{"compound": "arsenic(III) oxide", "space_group": "Ima2, #46", "method": "DFT (PBE)", "formation enthalpy [eV atom⁻¹]": -0.94, "measured": "As4O6 (monoclinic, P21/c): formation enthalpy = -1309.6 kJ/mol, or -1.3573 eV/atom (298 K)"}
{"compound": "NaCrP2S6", "space_group": "P2/c, #13", "method": "DFT (PBE)", "formation enthalpy [eV atom⁻¹]": -0.57}
{"compound": "CrTi2O6", "space_group": "C2/c, #15", "method": "DFT (PBE)", "formation enthalpy [eV atom⁻¹]": -2.62}
{"compound": "TiVCSe", "space_group": "Pnma", "method": "DFT (PBE)", "formation enthalpy [eV atom⁻¹]": -0.82}
{"compound": "CdZn(OH)4", "space_group": "Cc, #9", "method": "r²SCAN+D4", "formation enthalpy [eV atom⁻¹]": -1.23}
{"compound": "Fr3NiO2(O2)2", "space_group": "P-1, #2", "method": "r²SCAN+U", "formation enthalpy [eV atom⁻¹]": -1.05}
{"compound": "BeGa2O4", "space_group": "Fd-3m, #227", "method": "r2SCAN meta-GGA", "formation enthalpy [eV atom⁻¹]": -2.24}
{"compound": "KCeGa8", "space_group": "Cmmm, #65", "method": "r2SCAN meta-GGA", "formation enthalpy [eV atom⁻¹]": -0.36}
{"compound": "RbPaS3", "space_group": "Cmcm", "method": "r2SCAN meta-GGA", "formation enthalpy [eV atom⁻¹]": -1.82}
{"compound": "PbCuO2", "space_group": "Imma, #74", "method": "r2SCAN meta-GGA", "formation enthalpy [eV atom⁻¹]": -0.97}
{"compound": "Cs2AgScCl6", "space_group": "Fm-3m, #225", "method": "DFT (PBE)", "formation enthalpy [eV atom⁻¹]": -1.84}
{"compound": "Ca2Ni3F12", "space_group": "P312, #149", "method": "r²SCAN+U", "formation enthalpy [eV atom⁻¹]": -2.77}
{"compound": "TaV3C4", "space_group": "Pm-3m, #221", "method": "r2SCAN meta-GGA", "formation enthalpy [eV atom⁻¹]": -0.53}
{"compound": "Ag2Be3Te4", "space_group": "P-4m2, #115", "method": "r²SCAN+rVV10", "formation enthalpy [eV atom⁻¹]": -0.24}
{"compound": "magnesium selenate", "space_group": "Cmcm, #63", "system": "non-spin-polarized", "method": "r2SCAN meta-GGA", "formation enthalpy [eV atom⁻¹]": -1.57, "measured": "MgSeO4 (phase not stated): formation enthalpy = -968.51 kJ/mol (298 K)"}
{"compound": "Th3Sn2C", "space_group": "P4/mbm, #127", "system": "non-spin-polarized", "method": "r2SCAN meta-GGA", "formation enthalpy [eV atom⁻¹]": -0.53}
{"compound": "Ti3Ta2N6", "space_group": "I-4m2, #119", "method": "DFT (PBEsol)", "formation enthalpy [eV atom⁻¹]": -1.56}
{"compound": "Mn7Ni16Si6", "space_group": "Fm-3m, #225", "method": "r²SCAN+rVV10", "formation enthalpy [eV atom⁻¹]": -0.44}
{"compound": "RbZr2F9", "space_group": "P321", "method": "DFT (PBE)", "formation enthalpy [eV atom⁻¹]": -3.60}
{"compound": "RbLiSiP2", "space_group": "Cmme, #67", "method": "r²SCAN+rVV10", "formation enthalpy [eV atom⁻¹]": -0.67}
{"compound": "InIr2Te4", "space_group": "C2/m, #12", "method": "r²SCAN+rVV10", "formation enthalpy [eV atom⁻¹]": -0.23}
{"compound": "Li2OsSi3", "space_group": "P63/mmc, #194", "method": "r2SCAN meta-GGA", "formation enthalpy [eV atom⁻¹]": -0.29}
{"compound": "GdN", "space_group": "Fm-3m", "method": "DFT (PBE)", "formation enthalpy [eV atom⁻¹]": -1.55, "measured": "formation enthalpy = -331 kJ/mol (rock salt)"}
{"compound": "LiYB4", "space_group": "Cmmm, #65", "method": "DFT (PBE)", "formation enthalpy [eV atom⁻¹]": -0.41}